- WGe2 (I4/mmm), (100) surface, 8.3 Å film: SevenNet-0 (machine-learned potential) surface energy 1.14 J/m2
- B33 ZrNi (Cmcm), (010) surface, 4.9 Å film: DFT-LDA (remark: doubtful: it includes the strain energy of another functional's geometry) surface energy 1.85 J/m2
- CoCuAl (F-43m), (110) surface, 3.9 Å film: DFT (PBE) surface energy 1.17 J/m2
- NbMo2 (P-3m1), (10-10) surface, 11.6 Å film: r2SCAN meta-GGA surface energy 3.06 J/m2
- Hg2ZnSeTe2 (I-4m2), (100) surface plane, 9.0 Å thick: DFT-LDA (remark: doubtful: it includes the strain energy of another functional's geometry) surface energy 0.35 J/m2
- face-centered cubic lanthanum metal, (001) surface plane, 10.3 Å thick: PET-OMat-S (machine-learned potential) surface energy 0.60 J/m2
- Na2LiGa3S3Se3 (P31m), (10-10) surface plane, 16.7 Å thick: DFT (PBEsol) (remark: doubtful: it includes the strain energy of another functional's geometry) surface energy 0.09 J/m2
- ThCr2Si2-type BaRh2As2, (101) surface plane, 3.8 Å thick: PET-OMAD-S (machine-learned potential) surface energy 1.02 J/m2